Computed values

Y3Pd5(100) surface [Cmcm] by DFT (r2SCAN) → specific surface energy 1.4 J/m^2
AgBi5Ta4O18(100) surface [Pmc2_1] by DFT (r2SCAN) → specific surface energy 0.8 J/m^2
V6TcRh [I4/mmm], (105) surface by DFT (r2SCAN) → specific surface energy 3.3 J/m^2
AsSBr(10-1) surface [P2_1/c] by r²SCAN+rVV10 → specific surface energy 0.2 J/m^2
Hf2TaC3(001) surface [Immm] by DFT (r2SCAN) → specific surface energy 1.7 J/m^2
TaOsIr(101) surface [Pnma] by DFT (r2SCAN) → specific surface energy 2.9 J/m^2
Ag2SnCl6(10-14) surface [R-3] by r²SCAN+rVV10 → specific surface energy 0.2 J/m^2
brannerite-type MgV2O6(001) surface [C2/m] by r²SCAN+U+rVV10 → specific surface energy 0.8 J/m^2
Hf2Ga2N(10-12) surface [P6_3/mmc] by DFT (r2SCAN) (remark: perhaps lowered by a distortion) → specific surface energy 1.5 J/m^2
CaCo2Si2(001) surface [I4/mmm], another cut, no spin by DFT (r2SCAN) → specific surface energy 1.4 J/m^2
La8Sc8SbAsSe12S8Br2 [P1], (001) surface by DFT (r2SCAN) → specific surface energy 0.6 J/m^2
Cs2(N3)Br(001) surface [I4/mmm] by r²SCAN+rVV10 → specific surface energy 0.3 J/m^2